{"compound": "hexagonal molybdenum(IV) selenide", "space_group": "P-6m2", "system": "pressurized to 1 GPa", "experiment": "MoSe2 (P63/mmc): electron mass 0.8 m_e (monolayer)", "method": "rev-vdW-DF2", "effective mass of electrons [m0]": 0.56}
{"compound": "hexagonal F1 I2 La1", "space_group": "P63/mmc", "method": "r²SCAN+D3(BJ)", "effective mass of electrons [m0]": 1.26}
{"compound": "orthorhombic (pentafluorophenyl)silver(I)", "space_group": "Cmcm", "method": "HSE06+D3", "effective mass of electrons [m0]": 1.47}
{"compound": "tetragonal ordered Ba0.5Sr0.5LiSF", "space_group": "P4mm", "method": "vdW-DF2", "effective mass of electrons [m0]": 0.52}
{"compound": "KCdCrBr6", "space_group": "P312", "method": "DFT-LDA", "effective mass of electrons [m0]": 4.32}
{"compound": "triclinic C24H16F4I2N2", "space_group": "P-1", "system": "-1.2% axial strain in the [010] direction", "method": "MS-PBEl", "remark": "doubtful: the cells may differ in a second way, such as a distortion that only some of them made, so their differences needn't come from the stated change", "effective mass of electrons [m0]": 4.67}
{"compound": "monoclinic C2H6Cd", "space_group": "P21/c", "system": "pressurized to 1 GPa", "method": "vdW-DF", "effective mass of electrons [m0]": 0.85}
{"compound": "C14H12N2S4", "space_group": "P-1", "method": "DFT-LDA", "remark": "doubtful", "effective mass of electrons [m0]": 2.30}
{"compound": "orthorhombic Ba2 O3 Zn1", "space_group": "Immm", "system": "+2% strain along [100], no Poisson relaxation", "method": "DFT (r2SCAN)", "effective mass of electrons [m0]": 0.62}
{"compound": "rhombohedral Ag1 Ca2 Cl6 Li1", "space_group": "R3", "method": "DFT (PBEsol)", "effective mass of electrons [m0]": 0.48}
{"compound": "BaReF6", "space_group": "R-3", "method": "vdW-DF", "remark": "doubtful", "effective mass of electrons [m0]": 3.67}
{"compound": "fcc Ar", "space_group": "Fm-3m", "system": "at 4 GPa", "experiment": "Ar (solid, Fm-3m) at ambient pressure: electron mass 0.45 m_e (from Wannier series of methyl iodide impurity, impurity absorption spectra)", "method": "HSE06+D3", "effective mass of electrons [m0]": 0.48}
{"compound": "monoclinic C2H9N4O4Bi", "space_group": "Cc", "method": "r²SCAN+rVV10", "effective mass of electrons [m0]": 1.95}
{"compound": "monoclinic stannous selenide", "space_group": "P21/m", "method": "HISS+SOC", "effective mass of electrons [m0]": 0.22}
{"compound": "CdI2-type silicon(IV) sulfide", "method": "r²SCAN+D3(BJ)", "effective mass of electrons [m0]": 0.38}
{"compound": "alpha-tetrathiafulvalene (C6H4S4)", "method": "r²SCAN+rVV10", "remark": "doubtful", "effective mass of electrons [m0]": 1.30}
{"compound": "rhombohedral ordered In0.5Ga0.25Al0.25P", "space_group": "R3m", "system": "(0001)-plane biaxial strain: +1.6%", "method": "DFT-LDA", "effective mass of electrons [m0]": 0.10}
{"compound": "rhombohedral K1 Mg4 Sb3", "space_group": "R-3m", "method": "MS2", "effective mass of electrons [m0]": 0.30}
{"compound": "hexagonal ordered GaSe0.75S0.25", "space_group": "P63mc", "system": "+2.4% axial strain in the [1-100] direction", "method": "EV93", "effective mass of electrons [m0]": 0.20}
{"compound": "cubic ScPb2TaO6", "space_group": "Fm-3m", "system": "pressurized to 3 GPa", "method": "hybrid DFT (HSE06)", "effective mass of electrons [m0]": 0.28}
{"compound": "tetragonal O8 Si2 Sn1 Zr1", "space_group": "I-4", "method": "DFT (r2SCAN)", "effective mass of electrons [m0]": 0.52}
{"compound": "monoclinic As4 Ga5 In1 P2", "space_group": "Pm", "method": "DFT (r2SCAN)", "effective mass of electrons [m0]": 0.07}
{"compound": "hexagonal Bi3 Cu1 Se7 Si1", "space_group": "P63", "method": "N12", "effective mass of electrons [m0]": 0.28}
{"compound": "tetragonal zinc monoselenide", "space_group": "P42/mnm", "system": "(100)-plane biaxial strain: -1.5%", "experiment": "unstrained ZnSe (F-43m): electron mass 0.16 m_e (zone-centre band edge, estimated for 0 K)", "method": "DFT-LDA", "effective mass of electrons [m0]": 0.10}